Calculated properties

With r2SCAN, we obtain for Ni4GeSi3 (P21) an average Ni-site bond length (10 nearest neighbors) of 2.490 Å.
Calculations on MoGeNi (I4mm, no. 107) with PBEsol (remark: doubtful: the cells may differ in a second way, such as a distortion that only some of them made, so their differences needn't come from the stated change) yield an average Ni-site bond length (10 nearest neighbors) of 2.594 Å.